Computed values

amorphous SiO2 structure of typical density obtained via bond-switching moves, one triplet O2 molecule by transition-state theory on rev-vdW-DF2 on r2SCAN+rVV10 geometries (remark: the same calculation in r2SCAN+rVV10 missed its lab check on average over such films; the glass is a bond-switching model; the search can miss sites where the gas takes an electron or reacts; uncertain by an order of magnitude or more; this model of silica is too open, and so too permeable) => log10 permeability in mol/(m s Pa) at 25 °C (dilute-gas limit, median of 5 cells) -26.0, log10 permeability in mol/(m s Pa) at 200 °C (dilute-gas limit, median of 5 cells) -22.1, log10 permeability in mol/(m s Pa) at 400 °C (dilute-gas limit, median of 5 cells) -20.0, log10 permeability in mol/(m s Pa) at 900 °C (dilute-gas limit, median of 5 cells) -17.8
Si27C18O45H54 supercell representing low-k OSG (SiCOH) with 2 terminal methyls per 3 Si, one CO2 molecule, at the limiting aperture of a single model cell, centered 1.68 Å from the closest atom of the undeformed glass, with a nearest contact of 2.33 Å from diffusant O to network H by transition-state theory on r2SCAN+rVV10 (remark: not checked against measurements; the glass is a bond-switching model; uncertain by an order of magnitude or more; a real film may be far more permeable) => decadic logarithm of the gas permeability coefficient in mol·m⁻¹·s⁻¹·Pa⁻¹ for that cell at infinite dilution and 25 °C -16.3, decadic logarithm of the gas permeability coefficient in mol·m⁻¹·s⁻¹·Pa⁻¹ for that cell at infinite dilution and 200 °C -15.7, decadic logarithm of the gas permeability coefficient in mol·m⁻¹·s⁻¹·Pa⁻¹ for that cell at infinite dilution and 400 °C -15.3